DFT results

zinc blende Al0.75Sc0.25N with Hf on 8.33% of the cation sites and C on 8.33% of the anion sites, stress-free, one quasi-random Al32Sc12Hf4C4N44 cell by DFT (LDA) (remark: not checked against measurements) => energy relative to the wurtzite phase 133.3 meV per formula unit
layered hexagonal GaN alloyed with Nd (16.7% of the cation sublattice), flat layers imposed, zero pressure, one Ga40Nd8N48 SQS by DFT-r2SCAN (remark: not checked against measurements) => energy relative to the wurtzite phase 397.5 meV per formula unit
zinc blende Al0.75Sc0.25N with In on 2.08% of the cation sites, stress-free, one quasi-random Al35Sc12InN48 cell by r2SCAN+rVV10 (remark: not checked against measurements) => energy relative to the wurtzite phase 99.1 meV per formula unit
zinc-blende-type GaN alloyed with La at a cation fraction of 8.33%, zero pressure, one Ga44La4N48 SQS by DFT-r2SCAN (remark: not checked against measurements; sensitive to the k-mesh or electronic state) => energy relative to the wurtzite phase 18.0 meV per formula unit
layered hexagonal Al0.67Sc0.33N alloyed with Ga (50% of the cation sublattice), flat layers imposed, zero pressure, one Ga24Sc16Al8N48 SQS by DFT-r2SCAN (remark: not checked against measurements) => energy relative to the wurtzite phase 193.8 meV per formula unit
layered hexagonal (held flat) Al0.75Sc0.25N with Be on 12.5% of the cation sites and compensating vacancies on 4.17% of the N sites, stress-free, one quasi-random Al30Sc12Be6N46 cell by HSE06 on r2SCAN+rVV10 geometries (remark: not checked against measurements) => energy relative to the wurtzite phase 103.1 meV per formula unit
(Ca, Ge)-codoped AlN in the rocksalt structure (12.5% and 12.5% of cation sites, respectively), zero pressure, one Al36Ca6Ge6N48 SQS by DFT (LDA) (remark: the same calculation in r2SCAN+rVV10 missed its lab check) => energy relative to the wurtzite phase 291.7 meV per formula unit
rock-salt AlN doped with 25 at.% Er (cation basis), zero pressure, one Al36Er12N48 SQS by DFT-r2SCAN (remark: the same calculation in r2SCAN+rVV10 missed its lab check) => energy relative to the wurtzite phase 380.5 meV per formula unit